{"compound": "SrSiAs2", "space_group": "I-42d", "method": "DFT-PBEsol", "remark": "doubtful", "⟨ε∞⟩": 11.70, "zero-frequency electronic refractive index (directional average)": 3.421}
{"compound": "ordered Sr0.5Ca0.5AgO2", "space_group": "P-1", "method": "DFT-PBEsol", "remark": "doubtful", "⟨ε∞⟩": 14.93, "zero-frequency electronic refractive index (directional average)": 3.864}
{"compound": "Li6TaNbO8", "space_group": "Pm", "method": "DFT-PBEsol", "⟨ε∞⟩": 3.230, "zero-frequency electronic refractive index (directional average)": 1.797}
{"compound": "La2YLuO4Te2", "space_group": "Amm2", "method": "DFT-PBEsol", "⟨ε∞⟩": 7.364, "zero-frequency electronic refractive index (directional average)": 2.714}
{"compound": "BeZnTe2", "space_group": "Pmn21", "method": "DFT-PBEsol", "⟨ε∞⟩": 8.271, "zero-frequency electronic refractive index (directional average)": 2.876}
{"compound": "Ti2N2O", "space_group": "Cmc21", "method": "r2SCAN+D3(BJ)", "⟨ε∞⟩": 5.519, "zero-frequency electronic refractive index (directional average)": 2.349}
{"compound": "RbK3ZnP2", "space_group": "R3m", "method": "DFT-PBEsol", "remark": "doubtful", "⟨ε∞⟩": 4.745, "zero-frequency electronic refractive index (directional average)": 2.178}
{"compound": "Zn3Si2GeC3S3", "space_group": "P31m", "method": "DFT-PBEsol", "⟨ε∞⟩": 8.008, "zero-frequency electronic refractive index (directional average)": 2.830}
{"compound": "CsClF", "space_group": "I4/mmm", "method": "SOGGA", "⟨ε∞⟩": 2.646, "zero-frequency electronic refractive index (directional average)": 1.627, "extraordinary minus ordinary refractive index": 0.378}
{"compound": "ordered Sr0.5Ca0.5SeS", "space_group": "Pnc2", "method": "DFT-PBEsol", "remark": "doubtful", "⟨ε∞⟩": 7.141, "zero-frequency electronic refractive index (directional average)": 2.672}
{"compound": "CuAsO2", "space_group": "C2", "method": "DFT-PBEsol", "⟨ε∞⟩": 5.437, "zero-frequency electronic refractive index (directional average)": 2.332}
{"compound": "RbScTl2Cl6", "space_group": "R3", "method": "DFT-PBEsol", "⟨ε∞⟩": 3.335, "zero-frequency electronic refractive index (directional average)": 1.826}
{"compound": "Al4Te4BrClI2", "space_group": "P1", "method": "EV93", "⟨ε∞⟩": 4.140, "zero-frequency electronic refractive index (directional average)": 2.035}
{"compound": "ordered Cs0.5K0.5IO3", "space_group": "Pm", "method": "DFT-PBEsol", "⟨ε∞⟩": 3.904, "zero-frequency electronic refractive index (directional average)": 1.976}
{"compound": "Ca3Lu4O9", "space_group": "R3", "method": "DFT-PBEsol", "⟨ε∞⟩": 4.056, "zero-frequency electronic refractive index (directional average)": 2.014}
{"compound": "ordered In0.4Ga0.2Al0.4As", "space_group": "C2", "method": "DFT-PBEsol", "remark": "doubtful", "⟨ε∞⟩": 13.10, "zero-frequency electronic refractive index (directional average)": 3.619}
{"compound": "Tl2ZrBr6", "space_group": "C2/m", "method": "DFT-PBEsol", "⟨ε∞⟩": 4.876, "zero-frequency electronic refractive index (directional average)": 2.208}
{"compound": "SrBe2PAs", "space_group": "I4mm", "method": "DFT-PBEsol", "remark": "doubtful", "⟨ε∞⟩": 13.19, "zero-frequency electronic refractive index (directional average)": 3.632}